First-principles data

With DFT-HSE06, we obtain for a Ge–Ga defect pair (Ge_{Zr}–Ga_{Zr}) in baddeleyite (O2Zr) (lowest-energy configuration for each charge state) (remark: not checked against measurements) a lowest principal elastic dipole moment at charge -3 and EF = Ev (positive sign: defect expands the lattice) of 1.3 eV, an elastic dipole tensor, middle principal component, q = -3, EF at VBM, positive if the defect expands the lattice of 5.3 eV and a maximum principal elastic dipole, charge -3, EF − E_VBM = 0 (positive for expansion) of 17.0 eV.
With r2SCAN on r2SCAN+rVV10 geometries, we obtain for the adsorbed product of the step O-H* + SiH3(NiPr2) → O-SiH3* + HNiPr2 on hydroxylated (-111) facet of m-HfO2 bearing 2.3 terminal and 2.3 bridging OH groups plus 2.3 adsorbed H2O per nm² (adsorption density 0.76 nm⁻²) (remark: the product may have lower forms) an adsorbate-induced vacuum level shift relative to the adsorbate-free surface of 0.00 eV.
Calculations on Ce on Ge's site in alpha-GeSe (Pnma) with DD-RSH-CAM (remark: this charge state isn't settled) yield a Ce–Se nearest-neighbour bond length for charge +1 of 2.95 Å and a Ce dopant offset from the lattice site at q = +1 of 0.63 Å.
Calculations on the reaction NH3* → NH2* + H* on Ru(0001) precovered with 9.8 CO per nm² (1.02 nm² cell) with rev-vdW-DF2 yield a TS N···H distance (bond cleavage) of 1.63 Å, an abs(ν_imag) at the TS, rigid slab of 1053 cm⁻¹, a net Bader charge of the adsorbate at the transition state of -0.12 e and a zero-point energy contribution to the forward activation barrier of -0.26 eV.
With rev-vdW-DF2//r2SCAN+rVV10, we obtain for the etch step *TaOF + *F → TaOF2(g) (the Ta is an adatom, and takes F from the terrace) on Ta(110) with its terrace covered by 0.8 F per nm² (surface unit cell of 1.23 nm²) (remark: not checked against measurements; the open-shell product is less sure) a desorption energy of the gaseous product from its lowest adsorbed form found of 4.31 eV.
With transition-state theory on r2SCAN+rVV10, we obtain for the etch step *OH + *OH → *O + H2O(g) (H2O forming from OH and a neighbouring OH; once the site has reacted with 2 HF) on bare GeO2 rutile (110) (1.07 nm² supercell) (remark: not checked against measurements; sensitive to the slab's thickness; the initial surface may have a lower form; the products lie above the transition state) a base-10 logarithm of the rate constant k (s⁻¹) for crossing the activation barrier at 25 °C of -21.7, a base-10 logarithm of the rate constant k (s⁻¹) for crossing the activation barrier at 250 °C of -6.6 and a base-10 logarithm of the rate constant k (s⁻¹) for crossing the activation barrier at 600 °C of 1.5.
With RPBE ΔSCF on r2SCAN+rVV10 geometries, we obtain for an N atom (bonded to 2 C and Ta, and to W of the surface; one of 3 alike) of intact adsorbed Ta(NMe2)5 on uncovered (110) face of tungsten (adsorption density 0.88 nm⁻²) (remark: its lab check passed, but had no case like this; partly dissociated, with a bond stretched by over 18%; at best metastable, as a reacted form is lower) a N 1s binding energy (referenced to the Fermi level, calibrated to one measured line) of 398.55 eV.
With DFT-r2SCAN, we obtain for an O atom (bonded to 1 Ga and 3 Zn; 3.90 Å from the defect) at interstitial H (charge -1; as a hydroxyl; nearest metals Ga at 2.5 Å, Zn at 2.6 Å, Zn at 2.7 Å, Ga at 2.7 Å and Ga at 3.6 Å) in amorphous oxide of Ga and Zn in the atomic ratio 1:1 (remark: such values missed their lab check; a learned potential made the glass; metals trap two of the electrons; includes a lasting rearrangement of the glass) a ¹⁷O QCC (C_Q) of 1.83 MHz and a ηQ of 0.85.